Simulation summary

The indium–zirconium complex (In_{Hf}–Zr_{Hf}) in baddeleyite-type hafnium oxide (charge +1, spin 1, about C1 symmetry, nucleus: O with 1 Zr at 2.15 Å, 1 In at 2.20 Å and 1 Hf at 2.28 Å, with the most spin) was studied in DD-PBE0 on HSE06 geometries, where its isotropic ¹⁷O hyperfine coupling a equals -21.9 MHz, its axial ¹⁷O hyperfine coupling b (A∥ = a + 2b) equals -60.0 MHz, its quadrupole coupling eQVzz/h of ¹⁷O equals -13.6 MHz and its net spin on the atom (in its Voronoi cell) equals 0.824 electrons. The silicon–hydrogen complex (Si_{Al}–Hᵢ) in theta-alumina [C2/m, monoclinic] (charge +1, spin 1/2, on the Al site with 4 O at a mean 1.77 Å, about C1 symmetry, nucleus: O with 1 Si at 1.70 Å and 3 Al at 2.01 to 2.13 Å, 2.15 Å from the atom with the most spin) was studied in PBEsol on HSE06 geometries (remark: this charge is never the stable one), where its isotropic ¹⁷O hyperfine coupling a equals -37.9 MHz, its axial ¹⁷O hyperfine coupling b (A∥ = a + 2b) equals -8.04 MHz, its quadrupole coupling eQVzz/h of ¹⁷O equals -3.32 MHz and its net spin on the atom (in its Voronoi cell) equals 0.049 electrons.